compound & system & method & remark & result \\
\hline
amorphous InGaZnO4 with 6.9 OH per nm² & HfCl4 adsorbed on a full inhibitor layer of aniline (bound by aniline + OH* → C6H6N* + H2O; 4.3 per nm²), less one molecule per cell,, 1.16 nm² cell & transition-state theory on r²SCAN+rVV10 & not checked against measurements; one patch of a glass that a learned potential made; the slab has a lower form; with estimated vibrations & molecular desorption activation energy from the local Arrhenius slope at 250 °C 1.26 eV; log10 of the attempt frequency for molecular desorption in s⁻¹ at 250 °C 19.0; log10 of the first-order rate constant for molecular desorption in s⁻¹ at 150 °C 4.0; log10 of the first-order rate constant for molecular desorption in s⁻¹ at 250 °C 6.9; log10 of the first-order rate constant for molecular desorption in s⁻¹ at 350 °C 8.8 \\
amorphous indium zinc oxide with an atomic In:Zn ratio of 1:1 & H atom (of a hydroxyl; nearest O at 0.997 and 1.60 Å; its O has Zn at 2.01 Å (which has 4 O), In at 2.15 Å (5 O), In at 2.23 Å (7 O)) at interstitial H (charge -1; as a hydroxyl; nearest metals Zn at 2.4 Å, Zn at 2.5 Å, In at 2.5 Å, In at 2.6 Å and In at 2.7 Å) & LAK on r²SCAN geometries & such values missed their lab check, which had only other elements; a learned potential made the glass; it may ionize in a larger cell; metals trap two of the electrons, and in HSE06 such forms are almost never as stable as charge +1; includes a lasting rearrangement of the glass & ²H quadrupole coupling C_Q (eQV_zz/h) 0.187 MHz; asymmetry parameter η of the electric field gradient tensor 0.04 \\
Mo(111) with an adlayer of F atoms & surface cell area 1.2 nm² & rev-vdW-DF2 & - & work function at a coverage of 8.3 per nm² 6.28 eV; mean net charge per adsorbate from Bader analysis, coverage 8.3 per nm² -0.65 e; work function at a coverage of 11.6 per nm² 6.57 eV; mean net charge per adsorbate from Bader analysis, coverage 11.6 per nm² -0.63 e; work function at a coverage of 14.1 per nm² 6.99 eV; mean net charge per adsorbate from Bader analysis, coverage 14.1 per nm² -0.62 e \\
the reaction H2O* + I* → HI* + OH* on Si-terminated tetragonal MoSi2(112) & - & RPBE//rev-vdW-DF2 & not checked against measurements & ΔE_r (each adsorbed species calculated separately) 0.39 eV \\
amorphous SiO2 with 4.1 Si-CH3 per nm² & Al atom (bonded to 3 C, and to O of the surface) of intact adsorbed AlMe3, coverage 0.69 per nm² & r²SCAN ΔSCF on r²SCAN+rVV10 geometries & its lab check passed, but had no case like this; one small patch, and a learned potential made the glass; its calibration, in a metal, may not carry over; at best metastable, as a reacted form is lower & Al 2p3/2 BE (vs. E_vac of the adsorbate-free surface, one-point calibration to experiment) 77.30 eV \\
tungsten atom replacing molybdenum next to a missing selenium atom in a free-standing 2H-MoSe2 monolayer & - & HSE06 hybrid DFT & not checked against measurements & formation energy when neutral (from bcc W, bcc Mo and solid Se) 3.20 eV \\
clean (111) surface of copper & reaction Hf(NMe2)4 → C8H23HfN4* + H* (by C-H scission; Hf(NMe2)4 = tetrakis(dimethylamido)hafnium) at a full inhibitor layer of thiophene (bound by thiophene → C4H3S* + ½ H2; 4.7 per nm²), cell footprint 1.48 nm², gas pressure set to 10 Pa & transition-state theory on rev-vdW-DF2//r²SCAN+rVV10 & not checked against measurements; a product has no bond to the surface, and might desorb; an unconfirmed saddle; assumes that the H is carried off; the inhibitors move aside, over an unknown barrier; with estimated vibrations & base-10 logarithm of the per-site net rate in s⁻¹ at 150 °C, assuming no competing reactions -24.1; base-10 logarithm of the per-site net rate in s⁻¹ at 250 °C, assuming no competing reactions -20.5; base-10 logarithm of the per-site net rate in s⁻¹ at 350 °C, assuming no competing reactions -18.0 \\
Al_ad on Ir(111) & - & optB88-vdW//rev-vdW-DF2 & the same calculation in rev-vdW-DF2 missed its lab check & formation energy, Al(s) reference -1.30 eV \\